[OFR2] L12 FePt3 (Pm-3m), Pb substituting for Pt, 1 in 24 (remark: not the ground state; doubtful: it includes the strain energy of another functional's geometry): substitution energy E_sub = 1.21 eV
[OFR2] YCo4Sn6 (#121): N(E) within ~0.4 eV of EF = 0.573 states/eV per atom
[r2SCAN+SOC] SrPdP (#198) (remark: doubtful: it includes the strain energy of another functional's geometry): enthalpy of formation = -1.10 eV/atom
[TM] Ba2Sr4Bi3O2 (I4/mmm), (100) surface, 7.6 Å film (remark: doubtful: it includes the strain energy of another functional's geometry): specific surface energy = 0.69 J m-2
[HSEsol] (11-20) Mg2HgZnS4 surface (#156), 6.0 Å slab: conduction band minimum below the vacuum level = 3.45 eV
[HSE06 hybrid DFT] Zr3AlN2 (#194): N(E) within ~0.4 eV of EF = 0.338 states/eV per atom
[SCAN+rVV10] (1 0 1) CaRhBi2 surface (#129), 8.2 Å slab (remark: doubtful: it includes the strain energy of another functional's geometry): specific surface energy = 0.67 J m-2
[DFT (PBEsol)] (0 0 1) Tl2Pd3Se4 surface (#69), 12.0 Å slab: valence band maximum below the vacuum level = 4.61 eV
[HSEsol] (1 0 0) Co3Ni8 surface (#12), 3.8 Å slab (remark: doubtful): work function = 4.18 eV
[HSE06 hybrid DFT] (11-20) NiAgF2 surface (#166), 5.8 Å slab (remark: doubtful: it includes the strain energy of another functional's geometry): specific surface energy = 0.67 J m-2
[r2SCAN+D4+SOC] LiSrZnF6 (#149): computed energy band gap = 0.00 eV
[DFT (PBEsol)] BaTeSe2 (#15), neutral Va_Ba defect, supercell of 32 atoms: avg. 1NN radial relaxation around the defect (+ outward, − inward) = -0.012 angstrom, largest displacement magnitude among host-lattice atoms = 0.165 angstrom